Computed values

According to PBEsol, AlH₆Sm (R3̄m, no. 166) has a DOS within ~0.2 eV of EF of 0.625 states/eV per atom, an electron spin polarization in an energy window around EF of 100 % and a largest local magnetic moment (spin contribution) of 5.115 μB.
According to PBEsol, Al₆CoNi₂Ru (P3m1, no. 156) has a DOS within ~0.2 eV of EF of 0.586 states/eV per atom, a Hill shear modulus of 74.36 GPa, an E_VRH of 190.7 GPa, a C11 of 234.9 GPa, a C12 of 101.3 GPa and a C13 of 88.72 GPa.
According to PBEsol, CaGaOY₂ (P4/mmm, no. 123) has a DOS within ~0.2 eV of EF of 0.391 states/eV per atom, a Hill shear modulus of 57.95 GPa, an E_VRH of 140.5 GPa, a C11 of 176.3 GPa, a C12 of 45.29 GPa and a C13 of 35.84 GPa.
According to SCAN+rVV10, Mn6Ge2P (P-62m) (spins ferromagnetic) (remark: doubtful: it relaxed to a cell whose proportions differ from the given one's by over 8%) has a DOS within ~0.2 eV of EF of 0.330 states/eV per atom, an electron spin polarization in an energy window around EF of -57.92 % and a largest local magnetic moment (spin contribution) of 3.262 μB.
At the rSCAN level, Ag₂BiIn₅Ni₂ (P3m1, no. 156) (at 2 GPa) (remark: doubtful) shows a DOS within ~0.2 eV of EF of 0.451 states/eV per atom.
According to r²SCAN+SOC, CN₄Ta₃W₂ (P3m1, no. 156) (same cell size and shape as Ta₃Zr₂CN₄) has a DOS within ~0.2 eV of EF of 0.218 states/eV per atom.
At the r2SCAN level, hexagonal tricobalt nitride (-1.5% (112̄0) biaxial strain, out-of-plane dimension fixed) shows a DOS within ~0.2 eV of EF of 0.900 states/eV per atom, an electron spin polarization in an energy window around EF of -62.43 % and a largest local magnetic moment (spin contribution) of 1.257 μB.
At the TM level, DyLi2Pb (Fm-3m) (on the lattice of DyPd2Pb) shows a DOS within ~0.2 eV of EF of 1.846 states/eV per atom, a mean Fermi speed of 0.741 10⁵ m/s, an electron spin polarization in an energy window around EF of -84.25 % and a largest local magnetic moment (spin contribution) of 4.326 μB.
At the HSE06 level, HgSeSi (P3m1, no. 156) (at 3 GPa) shows a DOS within ~0.2 eV of EF of 0.244 states/eV per atom and a mean Fermi speed of 10.09 10⁵ m/s.
According to r²SCAN+SOC, Ni₃Pb₄Pt₂ (P3m1, no. 156) (at 6 GPa) has a DOS within ~0.2 eV of EF of 0.477 states/eV per atom.
According to HISS, Pt₂Se₃Te₃W (Cm, no. 8) (at 4 GPa) has a DOS within ~0.2 eV of EF of 0.379 states/eV per atom.
According to mBEEF, BaCu2SnGe (I4mm) has a DOS within ~0.2 eV of EF of 0.380 states/eV per atom.
According to LDA, Ni₄Pd₂ReZn (P4̄m2, no. 115) has a DOS within ~0.2 eV of EF of 0.792 states/eV per atom.
At the PBEsol level, AuPTe (Cm, no. 8) (uniaxially strained by +2.4% along [010], zero transverse strain) (remark: doubtful: the k-mesh, or the interpolation on it, may be too coarse) shows a DOS within ~0.2 eV of EF of 0.305 states/eV per atom.
At the LAK level, PtSn4 (Ccce) shows a DOS within ~0.2 eV of EF of 0.256 states/eV per atom.
At the SCAN level, Ca3RhO6 (Fm-3m) shows a DOS within ~0.2 eV of EF of 0.732 states/eV per atom.
According to r2SCAN, BiFNiPb (P4/nmm, no. 129) (uniaxially strained by +1.5% along [001], zero transverse strain) (remark: doubtful: the k-mesh, or the interpolation on it, may be too coarse) has a DOS within ~0.2 eV of EF of 0.600 states/eV per atom.
At the PBEsol level, Al₂LaLi₃ (P6/mmm, no. 191) (+0.5% uniaxial strain parallel to [112̄0]) (remark: doubtful: the cells may differ in a second way, such as a distortion that only some of them made, so their differences needn't come from the stated change) shows a DOS within ~0.2 eV of EF of 0.715 states/eV per atom.
According to vdW-DF3-opt1, GeSi4C4Sn (Cm) has a DOS within ~0.2 eV of EF of 0.082 states/eV per atom.
According to TPSS, B5N4Sb (Imm2) has a DOS within ~0.2 eV of EF of 0.165 states/eV per atom.
According to r²SCAN+rVV10, La₂NiO₆V (R3̄, no. 148) (at 4.5 GPa) (remark: doubtful: the run may have ended in a false, metastable or unconverged electronic or spin state) has a DOS within ~0.2 eV of EF of 0.464 states/eV per atom and an electron spin polarization in an energy window around EF of -100 %.
According to r²SCAN+SOC, In₃Ti₅ (Cmmm, no. 65) (same cell size and shape as Ti₅Mg₃) has a DOS within ~0.2 eV of EF of 1.050 states/eV per atom.
According to HSE12+SOC, Ge₄Pt₂Ta₃Zr (Cm, no. 8) has a DOS within ~0.2 eV of EF of 0.267 states/eV per atom.
At the PBEsol level, HfZrB4 (P6/mmm) (-3% biaxial strain in the (10-10) plane, other dimensions held) shows a DOS within ~0.2 eV of EF of 0.097 states/eV per atom, an energy difference ΔE with respect to the unstrained lattice of 40.40 meV/atom and an average in-plane stress (tensile positive) of -23.11 GPa.